Simulation summary

With r2SCAN, we obtain for WTa3 (space group Immm, orthorhombic) a mean linear thermal expansion (1000 K) of 5.9 ppm/K and a mean linear thermal expansion (1300 K) of 6.0 ppm/K.